Calculated properties

orthorhombic Tl2Zn3Te4 (Ibam, orthorhombic) was studied in r²SCAN+rVV10, where its atomic volume equals 30 Å³/atom.
Within r²SCAN, the (331) surface of half-Heusler ZrCoBi (no spin) (remark: may be polar) is found to have an E_surf of 1.7 J/m2.
Within HSE, tetragonal Be4SeS3 (I-42m, tetragonal) is found to have a calculated band gap of 3.7 eV.
Within r²SCAN, rhombohedral Ca2SeS (R-3m, rhombohedral) is found to have a net magnetic moment μ of 0.0 Bohr magnetons per atom.
Within r²SCAN+rVV10, BaBe(CN2)2 (Pnma) is found to have a net magnetic moment μ of 0.0 Bohr magnetons per atom.
rhombohedral K3C4S (R-3m, rhombohedral) (wavelength: 1064, thickness: 10) was studied in GGA-PBEsol, where its ΔR between polarizations at 1064 nm equals 66 points.
Within r²SCAN, orthorhombic Si16BC14N (Pmm2, orthorhombic) is found to have an E_f of -0.3 eV/atom.
trigonal Y7In2CN4 (P-3m1, trigonal) was studied in r²SCAN, where its theoretical density equals 5.81 g cm⁻³, its formation energy ΔEcp relative to the most competing phases equals 57 meV atom⁻¹, its cohesive energy of the solid equals 5.65 eV/atom and its density of states at the Fermi level equals 0.18 per eV per atom.
LaTcO5 (Cc) was studied in r²SCAN with independent particles and HSE06's gap, at long wavelengths, where its static birefringence Δn (IPA) equals 0.339 and its index of refraction n(λ → ∞) at the independent-particle level equals 2.33.
Within HSE, Ag2ZnI4 (I-4) is found to have a calculated band gap of 3.2 eV.
Within r²SCAN, tetragonal ThRu4B4 (I41/acd, tetragonal) is found to have a net magnetic moment μ of 0.0 Bohr magnetons per atom.
rhombohedral MnSc4Zr3N8 (R-3m, rhombohedral) was studied in r²SCAN, where its compression modulus equals 225 GPa.